At the SOGGA level, a (11-20)-oriented surface of MgRbSbBr6 [P312, #149] (10.6-Å-thick slab) (remark: doubtful: it includes the strain energy of another functional's geometry) shows a γ_surf of 0.2 J m-2. At the PET-OMAD-S (machine-learned potential) level, a (100)-oriented surface of In3Hf2Mg [Cmmm, #65] (8.3-Å-thick slab) shows a γ_surf of 1.4 J m-2. At the HSE06 hybrid DFT level, a (100)-oriented surface of AlAu8 [C2/m, #12] (8.8-Å-thick slab) (remark: doubtful: it includes the strain energy of another functional's geometry) shows a γ_surf of 1.0 J m-2. According to DFT (PBEsol), a (110)-oriented surface of B2 CoZr [Pm-3m, #221] (13.3-Å-thick slab) (remark: not the ground state) has a γ_surf of 1.7 J m-2. At the DFT (PBEsol) level, a (100)-oriented surface of CrB-type MnB (7.3-Å-thick slab) shows a γ_surf of 3.9 J m-2. According to r2SCAN+D4, a (10-11)-oriented surface of In6Ag7 [R-3m, #166] (14.4-Å-thick slab) has a γ_surf of 0.7 J m-2. According to WC, a (11-20)-oriented surface of SrGeF [R-3m, #166] (6.1-Å-thick slab) (remark: doubtful: it includes the strain energy of another functional's geometry) has a γ_surf of 0.7 J m-2. At the vdW-DF3-opt2 level, a (11-20)-oriented surface of Mo2WTaC4 [P3m1, #156] (7.3-Å-thick slab) (remark: doubtful: it includes the strain energy of another functional's geometry) shows a γ_surf of 3.7 J m-2. At the PBEsol+SOC level, the (0001) surface of Cr3C2 [R-3c] (4.5 Å film) shows a γ_surf of 3.3 J m-2. According to MACE-MPA-0 (machine-learned potential), a (110)-oriented surface of GaTi3O [Cmcm, #63] (11.8-Å-thick slab) has a γ_surf of 1.9 J m-2. At the HSE06 hybrid DFT level, a (100)-oriented surface of Ga2Ti2Hf [P4/mbm, #127] (14.4-Å-thick slab) (remark: doubtful: it includes the strain energy of another functional's geometry) shows a γ_surf of 2.2 J m-2. At the DFT-LDA level, a (0001)-oriented surface of CdSb2 [P-3m1, #164] (5.5-Å-thick slab) (remark: doubtful: it includes the strain energy of another functional's geometry) shows a γ_surf of 0.9 J m-2. According to TM, a (11-20)-oriented surface of Al2Nb3ZrC2 [P3m1, #156] (7.8-Å-thick slab) (remark: doubtful: it includes the strain energy of another functional's geometry) has a γ_surf of 2.8 J m-2. According to r2SCAN+SOC, a (010)-oriented surface of Al3Ga2P3Sb2 [Imm2, #44] (10.1-Å-thick slab) (remark: doubtful: it includes the strain energy of another functional's geometry) has a γ_surf of 0.9 J m-2. According to MS-B86bl, a (001)-oriented surface of In2Ag2Au3 [P-1, #2] (13.2-Å-thick slab) (remark: doubtful: it includes the strain energy of another functional's geometry) has a γ_surf of 0.7 J m-2. At the HSE06 hybrid DFT level, the (0001) surface of Ag3Ga2 [R-3] (10.7 Å film) (remark: doubtful: it includes the strain energy of another functional's geometry) shows a γ_surf of 0.6 J m-2. According to optB88-vdW, a (001)-oriented surface of VNb2C2 [C2/m, #12] (5.5-Å-thick slab) (remark: doubtful: it includes the strain energy of another functional's geometry) has a γ_surf of 2.7 J m-2. According to PET-MAD-S 1.6 (machine-learned potential), a (100)-oriented surface of Zr2Ge [P4/nmm, #129] (9.8-Å-thick slab) has a γ_surf of 1.8 J m-2. At the MACE-MPA-0 (machine-learned potential) level, a (101)-oriented surface of AlRu3Ta2 [P4/mmm, #123] (11.8-Å-thick slab) shows a γ_surf of 2.7 J m-2. According to HSE06 hybrid DFT, a (11-20)-oriented surface of TaWVC3 [P3m1, #156] (6.1-Å-thick slab) (remark: doubtful: it includes the strain energy of another functional's geometry) has a γ_surf of 2.9 J m-2. At the PET-OMat-S (machine-learned potential) level, a (10-10)-oriented surface of CuNi [P6_3/mmc, #194] (4.3-Å-thick slab) shows a γ_surf of 1.8 J m-2. According to SevenNet-l3i5 (machine-learned potential), a (110)-oriented surface of CuIrTi4 [P4/mmm, #123] (4.2-Å-thick slab) has a γ_surf of 1.5 J m-2. According to vdW-DF-cx, a (100)-oriented surface of GaCsH4 [Pnma, #62] (9.9-Å-thick slab) (remark: doubtful: it includes the strain energy of another functional's geometry) has a γ_surf of 0.2 J m-2. At the HSE06 hybrid DFT level, a (100)-oriented surface of Al3ZnPt4 [I4/mmm, #139] (6.0-Å-thick slab) (remark: doubtful: it includes the strain energy of another functional's geometry) shows a γ_surf of 1.6 J m-2. According to MACE-MPA-0 (machine-learned potential), the (101) surface of CsPbCl2Br [P4/mbm] (9.4 Å film) has a γ_surf of 0.2 J m-2. According to HISS, a (110)-oriented surface of Zn4La [Cmcm, #63] (21.3-Å-thick slab) (remark: doubtful: it includes the strain energy of another functional's geometry) has a γ_surf of 1.1 J m-2. At the HISS level, a (10-10)-oriented surface of Zn2Au2MgBa [P-3m1, #164] (7.8-Å-thick slab) (remark: doubtful: it includes the strain energy of another functional's geometry) shows a γ_surf of 0.8 J m-2. At the r2SCAN meta-GGA level, a (10-10)-oriented surface of Al2MoTi3 [P-3m1, #164] (3.9-Å-thick slab) shows a γ_surf of 2.4 J m-2. According to HSE06 hybrid DFT, a (100)-oriented surface of Au2SmSi2 [I4/mmm, #139] (4.3-Å-thick slab) (remark: doubtful: it includes the strain energy of another functional's geometry) has a γ_surf of 1.0 J m-2. According to r2SCAN meta-GGA, the (11-20) surface of La2GaAl2Ge [P-6m2] (8.6 Å film) has a γ_surf of 1.2 J m-2. At the r2SCAN meta-GGA level, a (11-20)-oriented surface of Zn4Pd2Pt3 [P-3m1, #164] (6.4-Å-thick slab) shows a γ_surf of 1.5 J m-2. According to PET-OMAD-S (machine-learned potential), a (100)-oriented surface of WV2Si2 [P4/mbm, #127] (9.7-Å-thick slab) has a γ_surf of 2.6 J m-2.